Calculated properties

Within PET-OMat-S (machine-learned potential), Sr8InN4 [R-3m] is found to have an E_f of -0.51 eV atom⁻¹.